{"formula": "rock-salt americium monotelluride", "xc": "HSE06", "calculated bandgap energy [eV]": 0.0}
{"formula": "MgCdS2", "sg": "P41212, no. 92", "xc": "HSE06", "calculated bandgap energy [eV]": 3.3}
{"formula": "Mo2Sn30Ge15Si15Bi2", "sg": "P1, no. 1", "xc": "HSE06", "calculated bandgap energy [eV]": 0.2}
{"formula": "ScVO3", "sg": "R-3", "xc": "HSE06", "calculated bandgap energy [eV]": 2.7}
{"formula": "BaInI3", "sg": "P21/c", "xc": "HSE06", "calculated bandgap energy [eV]": 2.7}
{"formula": "NaMgAuSnO4", "sg": "P21/c, no. 14", "xc": "DD-r2SCANH with spin-orbit coupling", "calculated bandgap energy [eV]": 2.3}
{"formula": "K6Ba6In5AlP12", "sg": "P2/c, no. 13", "xc": "HSE06", "calculated bandgap energy [eV]": 2.0}
{"formula": "Na2Li2Sr2CaSi2N6", "sg": "Cm, no. 8", "xc": "HSE06", "calculated bandgap energy [eV]": 3.1}